1. layered hexagonal (held flat) GaN with B on 8.33% of the cation sites, stress-free, one quasi-random Ga44B4N48 cell: r2SCAN (remark: not checked against measurements) lattice constant a 3.208 Å, lattice constant c 5.007 Å
2. CoSi (P2_13), suspended (100)-oriented film, 1.31 nm in thickness,, 24 layers of atoms, each face ending in cobalt and silicon, cut 0.87 Å above the Co/Si layer beneath: r2SCAN (remark: this method missed its lab check on elements' work functions; magnetic here, unlike the bulk, perhaps spuriously) work function 4.52 eV